DFT results

PBEsol on HSE06 bands + spin-orbit coupling predicts that GeSi₃ [Pmma] (uniaxial strain ε = +1% along [100]) (remark: doubtful) has an electron mobility at 300 K (mean over directions) of 958.8 cm²/(V s), an electron mobility at 300 K (along the stress) of 1792 cm²/(V s), an electron mobility at 300 K (across the stress, on average) of 542.4 cm²/(V s), a hole mobility at 300 K (mean over directions) of 1053 cm²/(V s), a hole mobility at 300 K (along the stress) of 662.6 cm²/(V s) and a hole mobility at 300 K (across the stress, on average) of 1248 cm²/(V s).
PBEsol on HSE06 bands + spin-orbit coupling predicts that Al₄SbP₃ [Amm2] has an electron mobility at 300 K (mean over directions) of 624.3 cm²/(V s) and a hole mobility at 300 K (mean over directions) of 329.1 cm²/(V s).
PBEsol on HSE06 bands + spin-orbit coupling gives Al2AsSb [P3m1] (at 0.5 GPa) an electron mobility at 300 K (mean over directions) of 3038 cm²/(V s), an electron mobility at 300 K (in the basal plane) of 3275 cm²/(V s), an electron mobility at 300 K (along c) of 2564 cm²/(V s), a hole mobility at 300 K (mean over directions) of 675.2 cm²/(V s), a hole mobility at 300 K (in the basal plane) of 924.2 cm²/(V s) and a hole mobility at 300 K (along c) of 177.2 cm²/(V s).
PBEsol on HSE06 bands + spin-orbit coupling gives Mg₂SSe [P4̄m2] (uniaxial strain ε = +2.4% along [001]) (remark: doubtful) an electron mobility at 300 K (mean over directions) of 239.2 cm²/(V s), an electron mobility at 300 K (along the stress) of 247.5 cm²/(V s), an electron mobility at 300 K (across the stress, on average) of 235.1 cm²/(V s), a hole mobility at 300 K (mean over directions) of 13.28 cm²/(V s), a hole mobility at 300 K (along the stress) of 7.051 cm²/(V s) and a hole mobility at 300 K (across the stress, on average) of 16.39 cm²/(V s).